Calculated properties

Task: estimate the PBEsol result for delta′-Ti2N (I41/amd, No. 141).
Answer: electronic DOS in a window of about ±0.2 eV centered on the Fermi energy 0.411 states/eV per atom

Q: What does PBEsol give for a (10-10)-oriented surface of ZrMn2 Laves phase (4.2 Å slab)?
A: The electronic DOS in a window of about ±0.2 eV centered on the Fermi energy is 1.387 states/eV per atom, the spin polarization P close to the Fermi level is -7.42 % and the largest atomic spin magnetic moment is 3.145 μB.